{"compound": "the reaction HI* → H* + I* on Rh(111) precovered with 6.0 I per nm²", "system": "1.01 nm² cell", "method": "r2SCAN+rVV10//rev-vdW-DF2", "remark": "the same calculation in rev-vdW-DF2 missed its lab check on clean surfaces' barriers; any barrier to entering the layer is left out; the saddle is mainly another motion than the bond's breaking; the slab's lower magnetic state isn't used", "energy of the transition state relative to the gas-phase reactant [eV]": -0.53}
{"compound": "the reaction Ru(cymene)(tmm)* → Ru(cyclo[C(CH(CH3)2)CHCHC(CH2)CHCH])(tmm)* + H* on Ru(0001) precovered with 5.0 H per nm²", "system": "1.59 nm² cell, cymene: p-cymene, tmm: trimethylenemethane", "method": "r2SCAN+rVV10//rev-vdW-DF2", "remark": "the same calculation in rev-vdW-DF2 missed its lab check on clean surfaces' barriers; the search may have missed a lower arrangement of the layer; any barrier to entering the layer is left out", "energy of the transition state relative to the gas-phase reactant [eV]": -1.83}
{"compound": "reaction Ir(acac)3* → Ir(CH3C(O)CC(CH3)O)(acac)2* + H* on Ir(111) precovered with 5.0 O per nm²", "system": "1.61 nm² cell, acac: acetylacetonate", "method": "rev-vdW-DF2", "remark": "this method missed its lab check on clean surfaces' barriers; any barrier to entering the layer is left out", "energy of the transition state relative to the gas-phase reactant [eV]": -0.98}
{"compound": "the reaction SiCl3OC(CH3)(CHC(CH3)(O))* → acac* + SiCl3* on Si-terminated NiSi2(111)", "system": "acac: acetylacetonate", "method": "optB88-vdW//rev-vdW-DF2", "remark": "the same calculation in rev-vdW-DF2 missed its lab check; only an estimate, as no saddle converged", "energy of the transition state relative to the gas-phase reactant [eV]": -0.62}
{"compound": "the reaction Al(iPr-amd)(C2H5)2* → Al(iPr-amd)(C2H5)* + C2H5* on Al/Ni-terminated NiAl(110)", "system": "iPr-amd: N,N'-diisopropylacetamidinate", "method": "RPBE//rev-vdW-DF2", "energy of the transition state relative to the gas-phase reactant [eV]": 1.69}
{"compound": "reaction Cu(iPr-amd)* → Cu(CH3CH(CH2)NC(CH3)NCH(CH3)CH3)* + H* on Al-terminated θ-CuAl2(001) precovered with 3.8 CH3 per nm²", "system": "1.83 nm² cell, iPr-amd: N,N'-diisopropylacetamidinate", "method": "rev-vdW-DF2", "remark": "this method missed its lab check on clean surfaces' barriers; the surface itself rearranges; the search may have missed a lower arrangement of the layer", "energy of the transition state relative to the gas-phase reactant [eV]": -2.74, "energy of the transition state less that on the clean surface, both relative to the gas [eV]": 0.13}
{"compound": "chlorine transfer from adsorbed SiCl3N(C(CH3)(NCH3))(CH3) to the Co/Si-terminated CoSi(100) surface leaving adsorbed SiCl2N(C(CH3)(NCH3))(CH3)", "method": "RPBE//rev-vdW-DF2", "remark": "DFT didn't follow the whole path", "energy of the transition state relative to the gas-phase reactant [eV]": 1.00}
{"compound": "SiH3Cl* → SiH2Cl* + H* on Co/Si-terminated CoSi2(110)", "method": "RPBE//rev-vdW-DF2", "remark": "it probably has a faster way to split; the saddle is mainly another motion than the bond's breaking", "energy of the transition state relative to the gas-phase reactant [eV]": 0.21}
{"compound": "the reaction Al(Me-amd)I2* → AlI2* + Me-amd* on Al/Ir-terminated IrAl(110)", "system": "Me-amd: N,N'-dimethylacetamidinate", "method": "rev-vdW-DF2", "remark": "this method missed its lab check", "energy of the transition state relative to the gas-phase reactant [eV]": -2.31}
{"compound": "surface reaction SiCl3I(ads) → SiCl2I(ads) + Cl(ads) on C49-TiSi2(021) with Si termination (lattice parameters a < c < b)", "method": "RPBE//rev-vdW-DF2", "energy of the transition state relative to the gas-phase reactant [eV]": 1.12}
{"compound": "H transfer to the surface, SiH3OC(CH3)(CHC(CH3)(O))* → SiH2OC(CH3)(CHC(CH3)(O))* + H*, on Co(0001)", "method": "RPBE//rev-vdW-DF2", "remark": "the path may rise further; it probably has a faster way to split; only an estimate, as no saddle converged; further bonds break past the saddle", "energy of the transition state relative to the gas-phase reactant [eV]": 0.68}
{"compound": "surface reaction Al(CH3CH(CH2)CH3)2(Me-amd)(ads) → Al(CH3CH(CH2)CH3)2(ads) + Me-amd(ads) on CoAl(110) with Al/Co termination", "system": "Me-amd: N,N'-dimethylacetamidinate", "method": "RPBE//rev-vdW-DF2", "energy of the transition state relative to the gas-phase reactant [eV]": 0.71}
{"compound": "decomposition of surface-bound CH3OH to surface-bound CH3O and H on Mo(110) with 6.2 coadsorbed Br atoms per nm²", "system": "1.12 nm² cell", "method": "rev-vdW-DF2", "remark": "this method missed its lab check on clean surfaces' barriers; any barrier to entering the layer is left out", "energy of the transition state relative to the gas-phase reactant [eV]": -0.38}
{"compound": "Si3H8* dissociation to SiH3SiH2SiH2* and H* on NiSi(010) with mixed Ni/Si termination (indexed with b < a < c)", "method": "RPBE//rev-vdW-DF2", "remark": "the barrier may be too low, as DFT didn't follow the whole path", "energy of the transition state relative to the gas-phase reactant [eV]": -0.17}
{"compound": "cleavage of bromine from surface-bound SiBr2I2, with SiBrI2 and Br both staying adsorbed, on tetragonal MoSi2(112) terminated by silicon", "method": "RPBE//rev-vdW-DF2", "remark": "the barrier may be far too high, as the path may not begin at the reactant's lowest pose; the saddle is mainly another motion than the bond's breaking", "energy of the transition state relative to the gas-phase reactant [eV]": 0.52}
{"compound": "surface reaction Zn(C2H5)Cl_ads → ZnCl_ads + C2H5_ads over Ni(111)", "method": "rev-vdW-DF2", "remark": "this method missed its lab check; only an estimate, as no saddle converged; a reactant or product has no intact minimum", "energy of the transition state relative to the gas-phase reactant [eV]": -1.11}
{"compound": "elementary step *Al(CH3CH(CH2)CH3)2I → *Al(CH3CH(CH2)CH3)I + *CH3CH(CH2)CH3 over the Al–Sc-terminated Al3Sc (111) facet", "method": "optB88-vdW//rev-vdW-DF2", "remark": "the same calculation in rev-vdW-DF2 missed its lab check", "energy of the transition state relative to the gas-phase reactant [eV]": -1.42}
{"compound": "Nb(N(CH3)2)5* → Nb(N(CH3)2)4* + N(CH3)2* on the Si-terminated NbSi2(10-12) surface", "method": "RPBE//rev-vdW-DF2", "remark": "an earlier saddle may be higher", "energy of the transition state relative to the gas-phase reactant [eV]": 1.48}
{"compound": "cleavage of bromine from surface-bound SiH2Br2, with SiH2Br and Br both staying adsorbed, on tetragonal WSi2(112) terminated by silicon", "method": "RPBE//rev-vdW-DF2", "energy of the transition state relative to the gas-phase reactant [eV]": 0.44}
{"compound": "loss of one I atom from adsorbed SiI2(CH3)2 to the Cu(111) surface, leaving SiI(CH3)2* and I*", "method": "RPBE//rev-vdW-DF2", "energy of the transition state relative to the gas-phase reactant [eV]": 1.09}
{"compound": "reaction Ti(N(CH3)2)3(Cp)* → Ti(N(CH3)2)3* + (Cp)* on Al-terminated Al3Ti(110)", "method": "RPBE//rev-vdW-DF2", "remark": "the barrier may be too low, as DFT didn't follow the whole path; DFT didn't follow the whole path", "energy of the transition state relative to the gas-phase reactant [eV]": 1.79}
{"compound": "dissociation of Al(CH3CH(CH2)CH3)2Cl* into Al(CH3CH(CH2)CH3)2* and Cl* on Al/Rh-terminated RhAl(110)", "method": "optB88-vdW//rev-vdW-DF2", "remark": "the same calculation in rev-vdW-DF2 missed its lab check", "energy of the transition state relative to the gas-phase reactant [eV]": -1.93}
{"compound": "dissociation of adsorbed Si3H8 into adsorbed SiH3SiH2 and SiH3 on the Si-terminated Mo5Si3(110) surface", "method": "optB88-vdW//rev-vdW-DF2", "remark": "the same calculation in rev-vdW-DF2 missed its lab check; it probably has a faster way to split; only an estimate, as no saddle converged; a reactant or product has no intact minimum", "energy of the transition state relative to the gas-phase reactant [eV]": -0.64}